First-principles data

compound, symmetry, system, functional, result, experimental value
Ge5Si5Sn4, "R3m, No. 160", "biaxial ε_∥ = +1%, (0001) plane", DFT-r2SCAN, cell parameter a 4.184 angstrom; lattice parameter c 70.73 angstrom; theoretical density 4.546 g cm⁻³; average distance from each atom to its closest neighbor 2.504 angstrom; distance from germanium to the closest atom in its first coordination shell 2.402 angstrom; longest Ge–neighbour distance in the first coordination sphere 2.650 angstrom, -
Pb5S3SnTe3, "P3m1, No. 156", -1.2% uniaxial deformation along [0001], DFT-HSE06, cell parameter a 4.407 angstrom; lattice parameter c 21.26 angstrom; theoretical density 7.588 g cm⁻³; average distance from each atom to its closest neighbor 3.077 angstrom; distance from tin to the closest atom in its first coordination shell 2.947 angstrom; longest Sn–neighbour distance in the first coordination sphere 3.153 angstrom, -
C4O2Se4, "P21/c, No. 14", -, HSE06+D3, cell parameter a 4.194 angstrom; lattice constant b 12.20 angstrom; lattice parameter c 8.034 angstrom; theoretical density 3.218 g cm⁻³; average distance from each atom to its closest neighbor 1.500 angstrom; angle β between the conventional lattice vectors a and c 96.03 deg, -
Cs2HgSe2, "C2/m, No. 12", -, DFT-PBEsol, cell parameter a 15.89 angstrom; lattice constant b 5.614 angstrom; lattice parameter c 4.719 angstrom; theoretical density 4.928 g cm⁻³; average distance from each atom to its closest neighbor 2.925 angstrom; angle β between the conventional lattice vectors a and c 92.04 deg, -
Ge3Ni2Pd4, "Amm2, No. 38", "biaxial ε_∥ = +1%, (001) plane", DFT-r2SCAN, cell parameter a 3.202 angstrom; lattice constant b 11.97 angstrom; lattice parameter c 6.661 angstrom; theoretical density 9.895 g cm⁻³; average distance from each atom to its closest neighbor 2.459 angstrom; distance from nickel to the closest atom in its first coordination shell 2.551 angstrom, -
Ge2Sc, "Cmcm, No. 63", "biaxial ε_∥ = -1.6%, (001) plane", DFT-r2SCAN, cell parameter a 3.799 angstrom; lattice constant b 14.84 angstrom; lattice parameter c 3.824 angstrom; theoretical density 5.862 g cm⁻³; average distance from each atom to its closest neighbor 2.673 angstrom; distance from scandium to the closest atom in its first coordination shell 2.780 angstrom, -
AuW3, "Pm-3n, No. 223", -0.8% uniaxial deformation along [111], DFT-r2SCAN, cell parameter a 5.041 angstrom; theoretical density 19.40 g cm⁻³; average distance from each atom to its closest neighbor 2.595 angstrom; distance from gold to the closest atom in its first coordination shell 2.818 angstrom; longest Au–neighbour distance in the first coordination sphere 2.818 angstrom; avg. transverse strain ε_T 0.369 %, -
Ni2RuSi5Ti, "P3m1, No. 156", -, DFT-r2SCAN, cell parameter a 3.824 angstrom; lattice parameter c 9.981 angstrom; theoretical density 5.343 g cm⁻³; average distance from each atom to its closest neighbor 2.349 angstrom, -
MnGaGe, P4/nmm, -2% biaxial strain in the (001) plane, DFT-PBEsol, cell parameter a 3.814 angstrom; lattice parameter c 5.829 angstrom; theoretical density 7.728 g cm⁻³; average distance from each atom to its closest neighbor 2.494 angstrom; distance from manganese to the closest atom in its first coordination shell 2.498 angstrom; longest Mn–neighbour distance in the first coordination sphere 2.697 angstrom, "unstrained MnGaGe (Cu2Sb type, P4/nmm): a = 3.963, c = 5.895 Å"
HfSnTaTe6, "P3m1, No. 156", +3% uniaxial deformation along [1-100], r2SCAN+D3(BJ), cell parameter a 4.011 angstrom; lattice parameter c 20.17 angstrom; theoretical density 7.492 g cm⁻³; average distance from each atom to its closest neighbor 2.872 angstrom; distance from tellurium to the closest atom in its first coordination shell 2.835 angstrom; longest Te–neighbour distance in the first coordination sphere 2.928 angstrom, -
CdGeMg2S4, "Cm, No. 8", "biaxial ε_∥ = +2%, (001) plane", r2SCAN+rVV10, cell parameter a 5.423 angstrom; lattice constant b 5.410 angstrom; lattice parameter c 10.57 angstrom; theoretical density 3.877 g cm⁻³; average distance from each atom to its closest neighbor 2.527 angstrom; distance from germanium to the closest atom in its first coordination shell 2.456 angstrom, -
O6PbSr2Zr, "R3, No. 146", -, DFT-PBEsol, cell parameter a 5.875 angstrom; lattice parameter c 14.27 angstrom; theoretical density 6.653 g cm⁻³; average distance from each atom to its closest neighbor 2.168 angstrom, -